Calculated properties

homogeneous gas reaction in which RhCl(CO)2 and Al(C2H5)3 swap ligands to yield Rh(C2H5)(CO)2 and Al(C2H5)2Cl
functional: ωB97M-V//ωB97X-D3(BJ)
remark: not checked against measurements
ΔH of reaction at 298 K: -102.8 kJ/mol
ΔG of reaction at 100 °C and 1 bar: -97.9 kJ/mol
ΔG of reaction at 200 °C and 1 bar: -97.1 kJ/mol
ΔG of reaction at 300 °C and 1 bar: -96.3 kJ/mol
ΔG of reaction at 400 °C and 1 bar: -95.5 kJ/mol

gas-phase reaction SiEtCl3 → SiHCl3 + C2H4
functional: r2SCAN-D4//PBE0-D3(BJ)
remark: not checked against measurements
enthalpy change of the reaction at 298 K: 154.4 kJ/mol

the gas-phase ligand exchange SiBr4 + AlCl3 → SiBr3Cl + AlBrCl2
functional: PBE0-D3(BJ)//ωB97X-D3(BJ)
remark: not checked against measurements
ΔH of reaction at 298 K: -4.1 kJ/mol

the gas-phase reaction RuCl2(CO)3 → RuCl(CO)3 + Cl
functional: r2SCAN+rVV10//PBE0-D3(BJ)
remark: not checked against measurements
molar reaction enthalpy at 298 K: 313.8 kJ/mol

gas-phase reaction AlMeCl2 + NH3 → AlCl2(NH2) + CH4
functional: ωB97M-V//PBE0-D3(BJ)
remark: not checked against measurements
enthalpy change of the reaction at 298 K: -86.4 kJ/mol
Gibbs free energy of reaction at 298 K and 1 bar: -81 kJ/mol
Gibbs free energy of reaction at 500 K and 1 bar: -79 kJ/mol
Gibbs free energy of reaction at 700 K and 1 bar: -76 kJ/mol

homogeneous gas reaction in which SiBr4 and SiH2Cl2 swap ligands to yield SiBr3Cl and SiH2BrCl
functional: PW6B95-D3(BJ)//ωB97X-D3(BJ)
remark: not checked against measurements
ΔH of reaction at 298 K: 0.1 kJ/mol

gas-phase reaction cyclo[C(CH(CH3)2)CH2CH2C(CH3)CHCH] → cyclo[C(C(CH3)2)CH2CHC(CH3)CHCH] + H2
functional: optB88-vdW//PBE0-D3(BJ)
remark: not checked against measurements
molar reaction enthalpy at 298 K: 82.3 kJ/mol

gas-phase reaction Ge(OEt)4 + HF → GeF(OEt)3 + EtOH
functional: r2SCAN-D4//PBE0-D3(BJ)
remark: not checked against measurements
enthalpy change of the reaction at 298 K: -24.9 kJ/mol

the gas-phase protolysis NiCp2 + CH3OH → Ni(CH3O)Cp + CpH
functional: r2SCAN-D4//ωB97X-D3(BJ)
remark: the same calculation in ωB97M-V missed its lab check on transition metals' reaction enthalpies
ΔH of reaction at 298 K: 95.8 kJ/mol

gas-phase reaction AlH2I → AlH2 + I
functional: rev-vdW-DF2//PBE0-D3(BJ)
remark: not checked against measurements
molar reaction enthalpy at 298 K: 335.5 kJ/mol

gas-phase reaction SiH3(NsBu2) + HF → SiH2F(NsBu2) + H2
functional: r2SCAN-D4//PBE0-D3(BJ)
enthalpy change of the reaction at 298 K: -151.1 kJ/mol

gas-phase reaction Bi(OEt)3 + NH3 → Bi(NH2)(OEt)2 + EtOH
functional: r2SCAN-D4//PBE0-D3(BJ)
remark: not checked against measurements
enthalpy change of the reaction at 298 K: 37.6 kJ/mol

the gas-phase oxidative addition Ru(C6H6) + H2 → RuH2(C6H6)
functional: r2SCAN-D4//ωB97X-D3(BJ) (ωB97X-V for some structures)
remark: the same calculation in ωB97M-V missed its lab check on transition metals' reaction enthalpies
ΔH of reaction at 298 K: -147.3 kJ/mol

gas-phase reaction MoF6 + NH3 → MoF5(NH2) + HF
functional: ωB97M(2)//PBE0-D3(BJ)
remark: not checked against measurements
enthalpy change of the reaction at 298 K: 29.1 kJ/mol

gas-phase reaction MoO2F → MoOF + O
functional: optB88-vdW//PBE0-D3(BJ)
remark: not checked against measurements
molar reaction enthalpy at 298 K: 674.2 kJ/mol

gas-phase reaction CH3C(O)OH + Si(O)(OSiH3)2 → Si(OH)(OSiH3)2(OC(O)(CH3)), second reactant: a molecular model of a silanone, which is an Si=O; surface modeled: silica
functional: ωB97M-V//ωB97X-D3(BJ)
remark: not checked against measurements
ΔH of reaction at 298 K: -301.4 kJ/mol
ΔG of reaction at 100 °C and 1 bar: -236.0 kJ/mol
ΔG of reaction at 200 °C and 1 bar: -218.5 kJ/mol
ΔG of reaction at 300 °C and 1 bar: -201.3 kJ/mol
ΔG of reaction at 400 °C and 1 bar: -184.2 kJ/mol

gas-phase ligand exchange Rh(C2H4)2Cp + AlH3 → RhH(C2H4)2 + AlH2Cp
functional: PBE0-D3(BJ)//ωB97X-D3(BJ)
remark: not checked against measurements
ΔH of reaction at 298 K: 73.9 kJ/mol

gas-phase reaction MoO(OiPr)4 → Mo(O)H(OiPr)3 + Me2CO
functional: ωB97M(2)//PBE0-D3(BJ)
remark: not checked against measurements
enthalpy change of the reaction at 298 K: 134.3 kJ/mol

the gas-phase reaction MoO2Br2 + Si(NH2)(OSiH3)3 → MoO(NHSi(OSiH3)3)(OH)Br2, second reactant: a molecular model of an amino group on oxide; surface modeled: silicon oxynitride
functional: ωB97M-V//ωB97X-D3(BJ)
remark: not checked against measurements; the new group bends back onto the metal, which a surface may not allow
ΔH of reaction at 298 K: -5.7 kJ/mol
ΔG of reaction at 100 °C and 1 bar: 77.7 kJ/mol
ΔG of reaction at 200 °C and 1 bar: 99.8 kJ/mol
ΔG of reaction at 300 °C and 1 bar: 121.6 kJ/mol
ΔG of reaction at 400 °C and 1 bar: 143.1 kJ/mol

gas-phase reaction Ru(CH2CHCHCH2)(CO)3 → Ru(CH2CHCHCH2)(CO)2 + CO
functional: rev-vdW-DF2//PBE0-D3(BJ)
remark: the same calculation in ωB97M-V missed its lab check
molar reaction enthalpy at 298 K: 177.0 kJ/mol

gas-phase reaction WCl6 + N2H4 → W(NH2NH)Cl5 + HCl
functional: PBE0-D3(BJ)//ωB97X-D3(BJ)
remark: the same calculation in ωB97M-V missed its lab check on transition metals' reaction enthalpies
ΔH of reaction at 298 K: -49.7 kJ/mol

gas-phase silylation reaction NbF5 + SiH4 → Nb(SiH3)F4 + HF
functional: ωB97M-V//ωB97X-D3(BJ)
remark: not checked against measurements
ΔH of reaction at 298 K: 158.1 kJ/mol
ΔG of reaction at 100 °C and 1 bar: 149.0 kJ/mol
ΔG of reaction at 200 °C and 1 bar: 146.5 kJ/mol
ΔG of reaction at 300 °C and 1 bar: 143.8 kJ/mol
ΔG of reaction at 400 °C and 1 bar: 141.1 kJ/mol

the gas-phase reaction NbCp(CO)4 → NbCp(CO)3 + CO
functional: optB88-vdW//PBE0-D3(BJ)
remark: not checked against measurements; a ground state's spin is unsure
molar reaction enthalpy at 298 K: 212.5 kJ/mol

gas-phase reaction AlBr2Cl → AlBrCl + Br
functional: rev-vdW-DF2//PBE0-D3(BJ)
remark: not checked against measurements
molar reaction enthalpy at 298 K: 387.9 kJ/mol